Simulation summary

1. gaseous AlCl2(SH), name: dichloro(sulfanyl)aluminium: binary-encounter-Bethe (BEB) theory on G0W0 levels//ωB97X-D3(BJ) (remark: not checked against measurements) electron energy at the ionization cross section maximum 64 eV
2. gaseous SnMe3Ph, name: trimethyl(phenyl)tin: binary-encounter-Bethe (BEB) theory on G0W0 levels//ωB97X-D3(BJ) (remark: not checked against measurements) electron energy at the ionization cross section maximum 68 eV
3. gaseous C2F3Br, name: bromotrifluoroethylene: binary-encounter-Bethe (BEB) theory on G0W0 levels//ωB97X-D3(BJ) (remark: not checked against measurements) electron energy at the ionization cross section maximum 92 eV
4. gaseous AlCl3(PH3), name: trichloro(phosphine)aluminium: binary-encounter-Bethe (BEB) theory on G0W0 levels//ωB97X-D3(BJ) (remark: not checked against measurements) electron energy at the ionization cross section maximum 65 eV
5. gaseous AlCp, name: (cyclopentadienyl)aluminium: binary-encounter-Bethe (BEB) theory on G0W0 levels//ωB97X-D3(BJ) (remark: not checked against measurements) electron energy at the ionization cross section maximum 64 eV
6. gaseous [AlI3]2, name: aluminium triiodide dimer: binary-encounter-Bethe (BEB) theory on G0W0 levels//ωB97X-D3(BJ) (remark: not checked against measurements) electron energy at the ionization cross section maximum 52 eV
7. gaseous GeH3(NH2), name: aminogermane: binary-encounter-Bethe (BEB) theory on G0W0 levels//ωB97X-D3(BJ) (remark: not checked against measurements) electron energy at the ionization cross section maximum 66 eV
8. gaseous SeBr2, name: selenium dibromide: binary-encounter-Bethe (BEB) theory on G0W0 levels//ωB97X-D3(BJ) (remark: not checked against measurements) electron energy at the ionization cross section maximum 59 eV